Simulation summary

AlSbI₅ (P1̄, #2)
functional: r2SCAN+D4
frequency of ¹²¹Sb's highest NQR line: 145.1 MHz